DFT results

A Ga substitutional on Si in beta-Y2Si2O7 (C2/m) (1 of 6 replaced) was studied in DFT (PBEsol), where its ΔE_sub equals 5.77 eV.
Hf substituting for Nb (site 1 of 2) in TaNbN2 (Cm) (1 in 6) was studied in DFT (PBE) (remark: doubtful), where its ΔE_sub equals -0.31 eV.
Within DFT (PBEsol), an Al substitutional on Si (3-fold site) in orthorhombic SiSn (Ama2) (1 of 16 replaced) is found to have a ΔE_sub of -0.28 eV.
Within DFT (r2SCAN), an As substitutional on Ge in cubic SnTa6Ge (Pm-3) (1 of 4 replaced) (remark: doubtful: it includes the strain energy of another functional's geometry) is found to have a ΔE_sub of -0.13 eV.
O substituting for N (next to 3 Ge) in Ge3Si3N8 (P-6) (1 in 16) was studied in DFT (PBEsol) (remark: doubtful), where its ΔE_sub equals -0.23 eV.
Within DFT (PBE), a Sc substitutional on Ti (site 1 of 2) in cubic Co4Ti4SbAs3 (P-43m) (1 of 8 replaced) is found to have a ΔE_sub of 0.39 eV.
A Cl substitutional on S (site 2 of 3) in monoclinic Zn5S3Se2 (Cm) (1 of 9 replaced) was studied in SevenNet-0 (machine-learned potential), where its ΔE_sub equals 0.16 eV.
Within DFT (LDA), Sn substituting for In in CuInSSe (R3m) (1 in 7) (remark: doubtful: it includes the strain energy of another functional's geometry) is found to have a ΔE_sub of 1.09 eV.
Within DFT (LDA), a P substitutional on S in monoclinic Sn2SSe3 (P2/m) (1 of 4 replaced) (remark: doubtful: it includes the strain energy of another functional's geometry) is found to have a ΔE_sub of 2.06 eV.
A Zn substitutional on Ga in trigonal GaAs (P-3m1) (1 of 18 replaced) was studied in PET-MAD-S 1.6 (machine-learned potential), where its ΔE_sub equals 0.19 eV.
A Te substitutional on Se (site 1 of 2) in trigonal GaIn3Se2S2 (P3m1) (1 of 8 replaced) was studied in PET-MAD-S 1.6+D3(BJ) (machine-learned potential), where its ΔE_sub equals 0.69 eV.
A Pb substitutional on Cu in orthorhombic CuY2KS4 (Cmcm) (1 of 4 replaced) was studied in DFT (PBEsol) (remark: doubtful), where its ΔE_sub equals 3.14 eV.
A Mn substitutional on Ti in B1 TiC (1 of 16 replaced) was studied in DFT (r2SCAN), where its ΔE_sub equals 2.59 eV.
Within DFT (LDA), a S substitutional on N (site 5 of 6) in monoclinic AlBN2 (Cm) (1 of 18 replaced) (remark: doubtful: it includes the strain energy of another functional's geometry) is found to have a ΔE_sub of 3.29 eV.
Within PET-OMat-S (machine-learned potential), a Bi substitutional on Sn in monoclinic SnGe2O6 (C2) (1 of 4 replaced) is found to have a ΔE_sub of 2.17 eV.
Within DFT (PBEsol), a P substitutional on Se (7-fold site) in hexagonal ZnNa6Se4 (P63mc) (1 of 16 replaced) is found to have a ΔE_sub of 2.82 eV.